DFT results

We ran r2SCAN+rVV10 on IrSbSe$_4$ (P2$_1$/c) and found that its volume per atom is 23.6 Å³/atom.